Simulation summary

With r2SCAN+rVV10, we obtain for a single W adatom on Mo(110) with Zr in a quarter of its top layer (remark: the added element's arrangement is assumed) a nearest-neighbour distance to Mo at the preferred adsorption site of 2.45 Å, a vertical adatom height in the most favourable adsorption site, referenced to the clean surface's outermost atom of 1.47 Å, a Bader charge in the most favourable adsorption site of -0.39 e and a Hirshfeld spin moment (absolute value) of the adsorbed atom at its global-minimum adsorption site of 0.00 μB.